rhombohedral Ta₅Ni₈ (10-11) surface (R-3m), t_film = 8.1 Å by HSE06 → calculated Eg 0.00 eV
CoIn2 (I4/mcm), (101) surface, 8.4 Å film by r2SCAN → calculated Eg 0.00 eV
scheelite-type NdAsO₄ (001) surface, t_film = 5.7 Å by N12-SX → calculated Eg 4.72 eV
rhombohedral Co₂AgSn₄ (10-11) surface (R-3m), t_film = 7.1 Å by r2SCAN+rVV10 → calculated Eg 0.00 eV
Au₅CuBi₄, thin film exposing the (110) face, roughly 12 Å in thickness, outermost Bi sites occupied by Sb by HSE06 → calculated Eg 0.00 eV
Zr2AlSi2, (100) film, about 8 Å thick (on the ordered crystal's own axes), with Sn for the outermost Al by N12-SX → calculated Eg 0.00 eV
trigonal InBP₂ (11-20) surface (P3m1), t_film = 5.4 Å by PBEsol+D3 → calculated Eg 0.23 eV
BaCaAs2 (P-6m2) by optB88-vdW → calculated Eg 0.00 eV
ScPoBr (Pmmn), sheet, 2 layers by r2SCAN+D3(BJ)-ATM → calculated Eg 0.46 eV
BaMg2AuSi (I4mm), (100) surface, 6.8 Å film by r2SCAN → calculated Eg 0.00 eV
cubic MgZrPd₂ (110) surface (Fm-3m), t_film = 9.2 Å by rVV10 → calculated Eg 0.00 eV
tetragonal Au₂Zn₂In (100) surface (P4/mbm), t_film = 7.8 Å by r2SCAN → calculated Eg 0.00 eV
cubic SrLaAuGe (110) surface (F-43m), t_film = 10.6 Å by r2SCAN+SOC (remark: doubtful: the gap is so narrow that the bands may be crossed or inverted) → calculated Eg 0.09 eV
orthorhombic Ru₃Ga₂Al (100) surface (Cmmm), t_film = 8.4 Å by PBEsol → calculated Eg 0.00 eV
cubic VCo₂Ga (110) surface (Fm-3m), t_film = 8.0 Å by LDA → calculated Eg 0.00 eV
tetragonal Ca₄GeTeSe₄ (I4/m) by vdW-DF3-opt2 → calculated Eg 1.33 eV
rhombohedral Cs₄BeAsP (R3m) by LDA → calculated Eg 1.02 eV
tetragonal V₅Te₄ (I4/m) by r2SCAN (remark: doubtful) → calculated Eg 0.00 eV
SnSe5 (C2/m), sheet, 4 layers by TASK → calculated Eg 0.97 eV
rhombohedral InAl₃As₃Sb (11-20) surface (R3m), t_film = 8.4 Å by PBEsol → calculated Eg 0.89 eV
AuCu5 (Cmmm), (010) surface, 11.0 Å film by PBEsol → calculated Eg 0.00 eV
LiVSe2 (R3m), (11-20) surface, 16.8 Å film by LDA → calculated Eg 0.23 eV
TaNbNi (Fddd), (100) surface, 7.5 Å film by r2SCAN → calculated Eg 0.00 eV
tetragonal Mg₂Sc₂Ir₄B (101) surface (I4/mmm), t_film = 4.7 Å by GAM → calculated Eg 0.00 eV